First-principles data

| formula | case | functional | remark | initial-state O 1s binding-energy shift (relative to its element's mean in the defect-free film) [eV] | initial-state O 1s binding-energy shift (relative to the same atom without the defect) [eV] |
|---|---|---|---|---|---|
| amorphous In-Ga-Zn-O (In:Ga:Zn = 4:1:1) | O atom (bonded to 3 In and 1 Zn; 3.29 Å from the defect) at an O vacancy holding one H (charge +1; as H on metal; the missing O was bonded to 3 In; nearest metals In at 2.1 Å, In at 2.2 Å, In at 2.2 Å, In at 3.0 Å and In at 3.5 Å) | r²SCAN | not checked against measurements; a learned potential made the glass; without the cell's charged background, about 0.2 eV higher per unit of positive charge; with the core hole its sign may differ | 0.38 | 0.09 |
| amorphous In-Ga-Zn-O (In:Ga:Zn = 2:1:2) | O atom (bonded to 3 In and 1 Zn; 3.29 Å from the defect) at interstitial H (charge -1; as a hydroxyl; nearest metals Zn at 2.4 Å, In at 2.5 Å, Zn at 2.7 Å, In at 2.9 Å and In at 3.0 Å) | r²SCAN | not checked against measurements; a learned potential made the glass; it may ionize in a larger cell; metals trap two of the electrons, and in HSE06 such forms are almost never as stable as charge +1; without the cell's charged background, about 0.2 eV higher per unit of positive charge; with the core hole its sign may differ | -0.10 | -0.11 |
| amorphous In-Ga-Zn-O (In:Ga:Zn = 3:2:1) | O atom (bonded to 3 In and 1 Ga; 3.33 Å from the defect) at interstitial H (charge -1; as a hydroxyl; nearest metals Ga at 2.4 Å, In at 2.8 Å, Zn at 2.9 Å, Zn at 3.0 Å and Ga at 3.6 Å) | r²SCAN | not checked against measurements; a learned potential made the glass; it may ionize in a larger cell; metals trap two of the electrons, and in HSE06 such forms are almost never as stable as charge +1; includes a lasting rearrangement of the glass; without the cell's charged background, about 0.2 eV higher per unit of positive charge; with the core hole its sign may differ | -0.06 | 0.07 |
| amorphous Ga-Zn oxide (Ga:Zn = 1:1) | O atom (bonded to 1 Ga and 2 Zn; 3.62 Å from the defect) at interstitial H (charge -1; as H on metal; nearest metals Zn at 1.7 Å, Zn at 1.8 Å, Zn at 2.3 Å, Zn at 2.4 Å and Zn at 2.7 Å) | r²SCAN | not checked against measurements; a learned potential made the glass; usually not the lowest form at this charge; includes a lasting rearrangement of the glass; without the cell's charged background, about 0.2 eV higher per unit of positive charge; with the core hole its sign may differ | -0.34 | -0.12 |
| amorphous In-Zn oxide (In:Zn = 2:1) | O atom (bonded to 3 In and 2 Zn; 2.76 Å from the defect) at an O vacancy holding one H (charge +1; as H on metal; the missing O was bonded to 3 In; nearest metals In at 2.0 Å, In at 2.3 Å, In at 2.4 Å, In at 3.1 Å and In at 3.2 Å) | r²SCAN | not checked against measurements; a learned potential made the glass; the structure isn't a minimum in HSE06; without the cell's charged background, about 0.2 eV higher per unit of positive charge; with the core hole its sign may differ | 0.41 | 0.20 |
| amorphous In-Ga-Zn-O (In:Ga:Zn = 2:1:3) | O atom (bonded to 4 Zn; 3.64 Å from the defect) at interstitial H (charge -1; as a hydroxyl; nearest metals In at 2.5 Å, In at 2.5 Å, Zn at 2.9 Å, In at 2.9 Å and Zn at 3.0 Å) | r²SCAN | not checked against measurements; a learned potential made the glass; metals trap two of the electrons, and in HSE06 such forms are almost never as stable as charge +1; includes a lasting rearrangement of the glass; without the cell's charged background, about 0.2 eV higher per unit of positive charge; with the core hole its sign may differ | 0.36 | -0.01 |
| amorphous In-Ga mixed oxide with a molar In-to-Ga ratio of 2:1 | O atom (bonded to 1 In and 2 Ga; 1.75 Å from the defect) at an O vacancy holding one H (charge +1; as H on metal; the missing O was bonded to 1 In and 2 Ga; nearest metals In at 1.6 Å, Ga at 1.9 Å, Ga at 3.2 Å, In at 3.2 Å and Ga at 3.3 Å) | r²SCAN | not checked against measurements; a learned potential made the glass; includes a lasting rearrangement of the glass; without the cell's charged background, about 0.2 eV higher per unit of positive charge; with the core hole its sign may differ | -0.27 | 0.38 |
| amorphous Ga-Zn mixed oxide with a molar Ga-to-Zn ratio of 5:1 | O atom (bonded to 2 Ga and 1 Zn; 2.47 Å from the defect) at an O vacancy holding one H (charge -1; as H on metal; the missing O was bonded to 2 Ga and 1 Zn; nearest metals Ga at 1.6 Å, Ga at 1.6 Å, Zn at 2.3 Å, Ga at 2.9 Å and Ga at 3.1 Å) | r²SCAN | not checked against measurements; a learned potential made the glass; metals trap two of the electrons; without the cell's charged background, about 0.2 eV higher per unit of positive charge; with the core hole its sign may differ | 0.28 | 0.34 |